| formula | space group | system | functional | remark | surface energy [J/m²] |
|---|---|---|---|---|---|
| Ba2TiO4 | P21/c | (102) surface | r²SCAN+rVV10 | - | 0.87 |
| (100) BiHg8 surface | I4/mmm, No. 139 | - | r²SCAN+rVV10 | perhaps lowered by a distortion | 0.39 |
| (10-13) B4CrHf surface | P6/mmm, No. 191 | - | r²SCAN | - | 3.03 |
| (010) KS2Sb surface | C2/c, No. 15 | - | r²SCAN+rVV10 | - | 0.27 |
| (0001) Pd6Sn4Sr surface | P-6m2, No. 187 | - | r²SCAN+rVV10 | - | 1.24 |
| (0001) OSn3Ti5 surface | P63/mcm, No. 193 | - | r²SCAN | - | 1.36 |
| (100) Mg5Ru surface | C2/m, No. 12 | - | r²SCAN | - | 0.65 |
| CaSc2Te4 | P2/m | (001) surface | r²SCAN+rVV10 | - | 0.57 |
| (211) Hf2La2O7 pyrochlore surface | - | - | r²SCAN | - | 1.88 |
| galena (PbS) | - | (100) surface plane | r²SCAN+rVV10 | - | 0.39 |
| (114) beta-AsBiO4 surface | - | - | r²SCAN | - | 0.64 |
| (021) Cu5GaPd2 surface | Pbam, No. 55 | - | r²SCAN | - | 1.67 |